formula & space group & case & theory & remark & result \\
\hline
gas-phase dissociative ionization e⁻ + SeMe(tBu) → Se(tBu)⁺ + CH3 + 2 e⁻ & - & - & PBE0-D3(BJ)//ωB97X-D3(BJ) & not checked against measurements & thermochemical threshold energy at 0 K 10.94 eV \\
HfC & Fm$\bar{3}$m & diffusion of interstitial B & r2SCAN meta-GGA & not checked against measurements & migration barrier for diffusion in three dimensions (without zero-point energy) 0.62 eV; migration barrier for diffusion in three dimensions (with zero-point energy) 0.62 eV \\
reactant complex of the gas-phase oxygen transfer IrCp + N2O → IrOCp + N2 & - & triplet state & PBE0-D3(BJ)//ωB97X-D3(BJ) & not checked against measurements; strong spin-orbit coupling is left out & enthalpy at 298 K relative to the separated reactants -143.2 kJ/mol \\
monoclinic HfO2 & P21/c & Ca on Hf's site next to interstitial H, net spin 1 μB at charge -2 and 0 μB at charge -3, in a metastable form at charge -2 & DD-r2SCAN & one charge is never the lowest (negative U); the pair isn't bound at some charges; such values missed their lab check & vertical emission energy if radiative (electron capture at charge -2) 0.80 eV; vertical photoionization energy (electron release from charge -3) 4.86 eV \\
ordered Hf$_{0.5}$Zr$_{0.5}$O$_2$ & Pc & La$_{Zr}$–W$_{Hf}$ complex, polar orthorhombic phase, Hf and Zr in alternate (001) planes, charge -2, spin 3/2, about C1 symmetry, nucleus: La with 8 O at 2.21 to 2.83 Å, part of the defect, 3.65 Å from the atom with the most spin & DD-PBE0 on HSE06 geometries & - & net spin on the atom (in its Voronoi cell) 0.012 electrons \\
aqueous Si(OH)F$_2$-GeH$_3$ + HF$_2$⁻ reaction (Si–Ge cleavage, SiGe cluster model) & - & 3 added explicit waters, c(etchant) = 1 mol/L, along the associative path & LC-ωPBE-D3(BJ)/SMD//B3LYP-D4 & this method missed its lab check; the change with temperature is unreliable; ωB97M-V's barriers for Ge and SiGe are far above those from measured etch rates & log10 of the Eyring rate per bond in s⁻¹ (80 °C, 1 mol/L of etchant) 2.6 \\
Si$_{0.5}$Ge$_{0.5}$(100)-2×1 passivated with one hydrogen atom per dimer atom & - & recoil ejection of GeH from the surface, kick 50° from the outward normal at a random open azimuth to the group GeH as a whole, which has 2 Ge-Ge and 1 Ge-Si bonds to the surface and whose Ge lies 1.45 Å below the highest atom, 1.22 nm² cell at 0 K & r2SCAN meta-GGA & not checked against measurements & frozen-atom removal energy (to take neutral GeH far away with every atom frozen) 6.03 eV \\
alpha-Al2O3 & R-3c & Ga on Al's site next to a vacancy of Al, charge -2, spin 1/2, about C1 symmetry, nucleus: Al with 6 O at 1.86 to 1.94 Å, 1.89 Å from the atom with the most spin & DD-PBE0 on HSE06 geometries & the isotropic part lacks core polarization & isotropic ²⁷Al hyperfine coupling a -20.3 MHz; axial ²⁷Al hyperfine coupling b (A∥ = a + 2b) 1.13 MHz \\
aqueous-phase oxidation of Si(GeH$_3$)(OH)F-GeH$_3$ (a model cluster for SiGe) with H$_2$O$_2$ at the Si-Ge bond & - & microsolvated by 3 additional H2O, c(etchant) = 1 mol/L, oxidation in multiple steps & PBE0-D3(BJ)/SMD//B3LYP-D4 & this method missed its lab check & Gibbs energy of the reactant complex relative to the separated reactants (25 °C) 16.1 kJ/mol; Gibbs energy of the intermediate relative to the separated reactants (adduct, 25 °C) 51.9 kJ/mol; Gibbs energy of the second transition state relative to the separated reactants (Ge-O forms, Si-Ge breaks, O-O breaks and H transfer, 25 °C) 68.1 kJ/mol; Gibbs energy of the product complex relative to the separated reactants (25 °C) -439.7 kJ/mol \\
elementary step CH$_3$OH* → CH$_2$OH* + H* on O-covered Mo(110) with 10.7 preadsorbed O atoms per nm² & - & surface cell area 1.12 nm² & RPBE//rev-vdW-DF2 & the layer has a lower arrangement that the search missed & activation barrier from the adsorbed reactant 1.36 eV; energy of the transition state less that on the clean surface, both relative to the gas 0.49 eV \\
tungsten growth reaction WBr5(gas) + 5/8 Si2H6(gas) → W(solid) + 5/4 SiBr4(gas) + 15/8 H2(gas) & - & - & ωB97M-V with measured sublimation enthalpies & this method missed its lab check & reaction enthalpy at 298 K -4.01 eV \\
polar-face nitrided SiO$_2$/4H-SiC interface with a C adatom dangling bond over a second-layer C, backed by three Si & - & 0.5 Å into the amorphous SiO2 from interface 1, the Si face, (0001), of 4H-SiC against nitrided SiO2, total charge 0, reaction: C-H → bare C + H in a nearby bond & RPBE & one path at one site in one model; the same calculation in HSE06 missed its lab check & reaction energy (final less initial state) 4.66 eV \\
α-AlF3(01-12) at its fivefold site & - & reaction Al* + F* + CH3COOH(g) → Al(CH3COO)* + HF(g) at a top Al atom (originally bonded to 5 F), 1.92 nm² cell & HSE06-D3(BJ)//r2SCAN+rVV10 & not checked against measurements & reaction energy of the ligand's uptake -1.21 eV \\
the reaction Si2H6* → SiH3SiH2* + H* on Co/Si-terminated CoSi(100) precovered with 1.9 (Cp) per nm² & - & 1.56 nm² cell & harmonic transition-state theory on optB88-vdW//rev-vdW-DF2 & the same calculation in rev-vdW-DF2 missed its lab check on clean surfaces' barriers & log10 of the backward rate constant in s⁻¹ (300 °C, per site at unit coverages) 8.1; log10 of the reaction probability per collision from the gas (300 °C, if the layer doesn't block it) 0.0 \\
cubic diamond (C) & - & Be$_{C}$–Mg$_{C}$ complex, charge +1, spin 1/2, about Cs symmetry, nucleus: Be with 6 C at 1.64 to 1.88 Å and 1 Mg at 1.91 Å, part of the defect, 3.51 Å from the atom with the most spin & r2SCAN on HSE06 geometries & - & isotropic ⁹Be hyperfine coupling a 0.28 MHz; axial ⁹Be hyperfine coupling b (A∥ = a + 2b) 0.32 MHz; quadrupole coupling eQVzz/h of ⁹Be 1.62 MHz; net spin on the atom (in its Voronoi cell) 0.001 electrons \\
rock-salt ZnO with 4.17% Zr substitution and 4.17% compensating cation vacancies (both per cation site) & - & zero external stress, random alloy modelled by one Zn$_{44}$Zr$_2$O$_{48}$ SQS & DFT-LDA & not checked against measurements & lattice constant a 4.222 Å \\